Calculations on Au2AgSn2 (P-3m1) with optB88-vdW yield a density of states within about 0.2 eV of the Fermi level of 0.357 states/eV per atom.